First-principles data

Q: What does r2SCAN+rVV10 give for a short-circuited SrRuO3/PbTiO3/SrRuO3 (001) capacitor with a tetragonal P4mm film and RuO2-terminated electrodes (17 cation planes thick, ending in PbO, cubic perovskite SrRuO3 strained to fit the film, abrupt single-domain model, with Ca in place of all the outermost cations at its top interface, polarized toward the top interface, at the interface that the polarization points away from) (remark: not checked against measurements)?
A: The areal density of contacts from the film's O to the electrode's Ru is 6.6 per nm², the shortest length of contacts from the film's O to the electrode's Ru is 1.94 Å and the mean length of contacts from the film's O to the electrode's Ru is 1.94 Å.

Task: estimate the r2SCAN+rVV10 result for a shorted capacitor of wurtzite Zn0.67Mg0.33O (0001) between Ru(0001) electrodes (8 cation planes thick, ordered alloy with zigzag chains of the rarer cation, hcp Ru strained to fit the film, abrupt single-domain model, at the interface that the polarization points away from) (remark: not checked against measurements).
Answer: areal density of contacts from the film's O to the electrode's Ru 12.2 per nm², shortest length of contacts from the film's O to the electrode's Ru 2.12 Å, mean length of contacts from the film's O to the electrode's Ru 2.29 Å, areal density of contacts from the film's Zn to the electrode's Ru 11.0 per nm², shortest length of contacts from the film's Zn to the electrode's Ru 2.77 Å and mean length of contacts from the film's Zn to the electrode's Ru 2.99 Å

Task: estimate the r2SCAN+rVV10 result for a shorted metal-ferroelectric-metal structure of Pca2_1 Hf0.5Zr0.5O2(001) with O-terminated RuO2(100) as top and bottom electrodes (8 cation planes thick, ordered alloy, rutile RuO2 strained to fit the film, abrupt single-domain model, polarization counted from cubic fluorite, with 1 O removed for each outermost cation at its top interface, polarized away from the top interface, at the interface that the polarization points away from) (remark: not checked against measurements; an electrode reconstructed; the film reconstructed here).
Answer: areal density of contacts from the film's O to the electrode's Ru 1.3 per nm², shortest length of contacts from the film's O to the electrode's Ru 2.25 Å, mean length of contacts from the film's O to the electrode's Ru 2.25 Å, areal density of contacts from the film's Hf to the electrode's Ru 7.6 per nm², shortest length of contacts from the film's Hf to the electrode's Ru 2.62 Å and mean length of contacts from the film's Hf to the electrode's Ru 3.26 Å